Computed values

r2SCAN meta-GGA predicts that ordered CuSe₀.₅S₀.₅(211) surface (I4̄2d, No. 122) has a surface energy of 0.50 J/m².
r2SCAN meta-GGA predicts that Sr₂BiAlO₆(111) surface (P2₁/c, No. 14) has a surface energy of 1.24 J/m².
r2SCAN meta-GGA predicts that MgSO₃(022̄1) surface (R3̄, No. 148) has a surface energy of 0.51 J/m².
r2SCAN meta-GGA predicts that GaRh₃O₆(011̄2) surface (R3, No. 146) (remark: may be polar) has a surface energy of 1.61 J/m².
r2SCAN meta-GGA predicts that CrSn₆Ge₆Te₁₃(123̄2) surface (R3, No. 146) has a surface energy of 0.25 J/m².
r2SCAN meta-GGA gives UTe₁₅O₄₈(112̄0) surface (R3̄, No. 148) (remark: may be polar) a surface energy of 1.37 J/m².
r2SCAN meta-GGA predicts that the (101) surface of K2Na13 (P42/mnm) has a surface energy of 0.20 J/m².
r2SCAN meta-GGA predicts that the (11-21) surface of Sr3Al3Ge2SbO14 (P321) (remark: may be polar) has a surface energy of 1.28 J/m².